crystal & symmetry & method & result \\
\hline
CoPa2S6 & P21/c & r2SCAN & absolute difference between majority- and minority-spin VBM energies 0.05 eV; E$_{CBM}$(opposite spin) − E$_{CBM}$ 0.20 eV \\
Y5AgAu4 & P4/mmm & r2SCAN & wavelength of the reflectance dip 410 nm; reflectance at the dip minimum 29 % \\